DFT results

At the HSE level, a complex of Ga substituting for Al and the H interstitial in wurtzite aluminum nitride (net charge 0, electron spin 1/2, roughly Cs local symmetry) (remark: this charge is never the stable one) shows a net spin on all the Al atoms of 0.07 electrons, a net spin on all the Ga atoms of 0.00 electrons, a net spin on all the H atoms of 0.55 electrons and a net spin on all the N atoms of 0.39 electrons.
According to DD-PBE0 on HSE06 geometries, a complex of Mg substituting for Al and N substituting for O in alpha-aluminium oxide [R-3c, No. 167] (0 charge state, S = 1, near-C1 symmetry) has a net spin on all the Al atoms of 0.02 electrons, a net spin on all the Mg atoms of 0.02 electrons, a net spin on all the N atoms of 1.63 electrons and a net spin on all the O atoms of 0.34 electrons.
According to HSE, a complex of Al substituting for Hf and In substituting for Hf in m-hafnium dioxide (-1 charge state, S = 1/2, symmetry close to C1) (remark: this charge is never the stable one) has a net spin on all the Al atoms of -0.01 electrons, a net spin on all the Hf atoms of -0.02 electrons, a net spin on all the In atoms of 0.01 electrons and a net spin on all the O atoms of 1.02 electrons.
At the HSE level, Al on B's site next to Si on B's site in h-BN [P63/mmc] (at the measured lattice, charge 0, spin 1/2, about C1 symmetry) shows a net spin on all the Al atoms of 0.00 electrons, a net spin on all the B atoms of 0.10 electrons, a net spin on all the N atoms of 0.31 electrons and a net spin on all the Si atoms of 0.58 electrons.
At the HSE level, a complex of Al substituting for Zr and Si substituting for Hf in ordered Hf0.5Zr0.5O2 [Pc, No. 7] (spin-1/2 center of approximate C1 symmetry in the 0 charge state, polar o-phase, Hf and Zr ordered on alternate (001) planes) (remark: a lower, rearranged state exists) shows a net spin on all the Al atoms of 0.00 electrons, a net spin on all the Hf atoms of 0.00 electrons, a net spin on all the O atoms of 1.02 electrons, a net spin on all the Si atoms of -0.01 electrons and a net spin on all the Zr atoms of -0.01 electrons.
At the DD-PBE0 on HSE06 geometries level, a complex of Al substituting for Mg and Sc substituting for Mg in magnesia [Fm-3m, No. 225] (charge state +1, total spin 1/2, approximate point group C2v) shows a net spin on all the Al atoms of 0.01 electrons, a net spin on all the Mg atoms of 0.08 electrons, a net spin on all the O atoms of 0.19 electrons and a net spin on all the Sc atoms of 0.72 electrons.
According to DD-PBE0 on HSE06 geometries, a complex of Al substituting for Si and Y substituting for Hf in hafnium orthosilicate [I41/amd, No. 141] (net charge -1, electron spin 1/2, roughly Cs local symmetry) has a net spin on all the Al atoms of 0.00 electrons, a net spin on all the Hf atoms of -0.01 electrons, a net spin on all the O atoms of 1.02 electrons, a net spin on all the Si atoms of 0.00 electrons and a net spin on all the Y atoms of 0.00 electrons.
At the DD-PBE0 on HSE06 geometries level, a complex of Al substituting for La and Zr substituting for La in hexagonal lanthanum(III) oxide (net charge 0, electron spin 1/2, roughly Cs local symmetry) (remark: this charge is never the stable one) shows a net spin on all the Al atoms of 0.01 electrons, a net spin on all the La atoms of 0.17 electrons, a net spin on all the O atoms of 0.36 electrons and a net spin on all the Zr atoms of 0.46 electrons.
According to HSE, a complex of Al substituting for Zr and Al substituting for Zr in m-zirconium oxide (-1 charge state, S = 1/2, symmetry close to C1) (remark: this charge is never the stable one) has a net spin on all the Al atoms of -0.01 electrons, a net spin on all the O atoms of 1.02 electrons and a net spin on all the Zr atoms of -0.01 electrons.
According to PBEsol on HSE06 geometries, Al on C's site next to Mg on C's site in C [Fd-3m] (charge +1, spin 1, about C3v symmetry) has a net spin on all the Al atoms of 0.00 electrons, a net spin on all the C atoms of 1.90 electrons and a net spin on all the Mg atoms of 0.10 electrons.